DFT results

## Ge2N2O (Cmc21), +2% uniaxial strain along [010]
PBEsol results
remark: without LO-TO splitting
highest phonon wavenumber at q = 0 (without LO–TO splitting): 880 cm-1

## Cs2AgAuTiS4 (#21)
r2SCAN results
remark: without LO-TO splitting
highest phonon wavenumber at q = 0 (without LO–TO splitting): 404 cm-1

## TaHfMo2P4 (#25)
HSE06 results
remark: without LO-TO splitting
highest phonon wavenumber at q = 0 (without LO–TO splitting): 438 cm-1

## Al2InP3 (#182), -3.6% (10-10) biaxial strain
r2SCAN results
remark: without LO-TO splitting
highest phonon wavenumber at q = 0 (without LO–TO splitting): 401 cm-1

## Ti4Cr (#87)
HSE06 results
remark: without LO-TO splitting
highest phonon wavenumber at q = 0 (without LO–TO splitting): 302 cm-1

## Sr2BiSbO6 (#148)
MACE-MPA-0 (machine-learned potential) results
remark: without LO-TO splitting
highest phonon wavenumber at q = 0 (without LO–TO splitting): 671 cm-1

## MgBePb2As4 (I-4)
PBEsol results
remark: without LO-TO splitting
highest phonon wavenumber at q = 0 (without LO–TO splitting): 505 cm-1

## TiNiGe (Pnma), +1% uniaxial strain along [010]
PBEsol results
remark: without LO-TO splitting
highest phonon wavenumber at q = 0 (without LO–TO splitting): 315 cm-1

## LaPd2In (R-3m)
optB88-vdW results
remark: without LO-TO splitting
highest phonon wavenumber at q = 0 (without LO–TO splitting): 161 cm-1

## ordered Hg0.75Zn0.25Se0.25Te0.75 (#25), (001) in-plane biaxial strain of +2.4%, no out-of-plane cell relaxation
GAM results
remark: without LO-TO splitting
highest phonon wavenumber at q = 0 (without LO–TO splitting): 133 cm-1

## SBr (#41), pressure: 6 GPa
HSE06+D3 results
remark: without LO-TO splitting
highest phonon wavenumber at q = 0 (without LO–TO splitting): 556 cm-1

## InGa2Al3Sb6 (#156), -1% (11-20) biaxial strain
PET-MAD-S 1.6+D3(BJ) (machine-learned potential) results
remark: without LO-TO splitting
highest phonon wavenumber at q = 0 (without LO–TO splitting): 332 cm-1

## In4Se5S (Cm), +1.2% uniaxial strain along [010]
r2SCAN+D3(BJ) results
remark: without LO-TO splitting
highest phonon wavenumber at q = 0 (without LO–TO splitting): 290 cm-1

## hcp Cd (P63/mmc), at 3 GPa
SOGGA results
remark: without LO-TO splitting
highest phonon wavenumber at q = 0 (without LO–TO splitting): 121 cm-1

## ScCuS2 (#166)
LDA results
remark: without LO-TO splitting
highest phonon wavenumber at q = 0 (without LO–TO splitting): 462 cm-1

## Mo3Al (#63)
SevenNet-l3i5 (machine-learned potential) results
remark: without LO-TO splitting
highest phonon wavenumber at q = 0 (without LO–TO splitting): 301 cm-1